Al0.25Ga0.75N/GaN(0001) with the Al0.25Ga0.75N coherently strained to the substrate, N atom (bonded to 4 Ga at 1.95 to 2.08 Å; 3.0 Å from the defect's centre; 6.2 Å into the GaN from the interface at the N face (000-1) of GaN) at an N vacancy (charge -1; 6.2 Å into the GaN from the interface at the N face (000-1) of GaN) in a stack | r2SCAN ΔSCF on HSE06 geometries (remark: atoms' shifts narrowly missed their lab check; one small model of the interface; the alloy is an ordered stand-in) | change in the same atom's N 1s binding energy on introducing the defect -0.41 eV
amorphous SiO2 slab with 2.1 –OSiMe3/nm² and 2.1 OH/nm² on its surface, O atom (in C5H10O2; bonded to H and C; donating an H bond to O) of reacted tBuCOOH (turned into C6H13O2 (with CH3 from the slab, on Si)), adsorbed at a surface density of 0.69 × 10¹⁴ per cm² | HSE06 ΔSCF on r2SCAN+rVV10 geometries (remark: not checked against measurements; one small patch, and a learned potential made the glass; the surface is metastable, as it has a lower form; other products may be lower) | core-level O 1s binding-energy shift (relative to O bonded to H and C in gaseous tBuCOOH) -2.74 eV